{"compound": "iron selenide (Fe₃Se₇)", "space_group": "No. 15", "method": "HSE06", "calculated direct band gap [eV]": 1.04}
{"compound": "Te3SO12", "space_group": "P-1", "method": "r2SCAN+D4", "crystallographic density D_x [g/cm³]": 5.23, "signed distance to the hull of all other phases (positive above) [meV per atom]": 27}
{"compound": "Cs₂Cd₂AsI₃", "space_group": "No. 115", "method": "HSE06", "calculated band gap [eV]": 2.13}
{"compound": "intermetallic CoAl₃", "space_group": "No. 63", "system": "spin-restricted", "method": "r2SCAN", "enthalpy of formation [eV per atom]": -0.32, "experimental value": "CoAl3 (phase not stated): formation enthalpy = -36.4 kcal/mol (298 K)"}